An interstitial Ir atom in monoclinic hafnia (net charge +1 e) was studied in r2SCAN meta-GGA (remark: such values missed their lab check, which had only other elements; the frozen core may make Hf's shifts 10 to 20% too large), where its initial-state contribution to the Hf 4f XPS binding-energy shift from the pristine crystal, averaged over 2 atoms 2.5 Å from the defect centre equals 0.18 eV, its initial-state contribution to the Hf 4f XPS binding-energy shift from the pristine crystal, averaged over 2 atoms 2.9 Å from the defect centre equals 0.43 eV and its initial-state contribution to the Hf 4f XPS binding-energy shift from the pristine crystal, averaged over 2 atoms 3.3 Å from the defect centre equals 0.29 eV. An interstitial N atom in ordered Hf<sub>0.5</sub>Zr<sub>0.5</sub>O<sub>2</sub> (space group Pc) (polar orthorhombic polymorph, (001) planes occupied alternately by hafnium and zirconium, defect of net charge -3 at the oxygen position 2.04 to 2.16 Å from 2 Zr and 2.13 Å from 1 Hf) was studied in r2SCAN meta-GGA (remark: such values missed their lab check, which had only other elements; metastable, as the same atoms form a lower defect; the frozen core may make Hf's shifts 10 to 20% too large), where its initial-state Hf 4f core-level binding energy shift relative to the pristine crystal for an atom 2.4 Å from the defect center equals -0.54 eV, its initial-state Hf 4f core-level binding energy shift relative to the pristine crystal for an atom 3.1 Å from the defect center equals -0.59 eV and its initial-state Hf 4f core-level binding energy shift relative to the pristine crystal for an atom 3.2 Å from the defect center equals -0.63 eV. Within r2SCAN meta-GGA, P on Si's site in HfSiO4 (space group I41/amd) (charge +1) (remark: such values missed their lab check, which had only other elements; the frozen core may make Hf's shifts 10 to 20% too large) is found to have an initial-state contribution to the Hf 4f XPS binding-energy shift from the pristine crystal, averaged over 2 atoms 3.0 Å from the defect centre of 0.46 eV and an initial-state contribution to the Hf 4f XPS binding-energy shift from the pristine crystal, averaged over 2 atoms 3.7 Å from the defect centre of 0.41 eV.